## aqueous [Zr(OH)$_{4}$(H$_{2}$O)$_{2}$] complex, S = 0 state in a distorted octahedral environment
ωB97M-V/SMD//B3LYP-D4 with no outer waters results
smallest Wiberg bond order among the Zr–OH bonds: 0.70
highest Wiberg bond index (WBI) between Zr and a hydroxide ligand: 0.83
lowest Zr–OH2 Wiberg bond index: 0.25
greatest Zr–O$_{w}$ Wiberg index among the water ligands: 0.27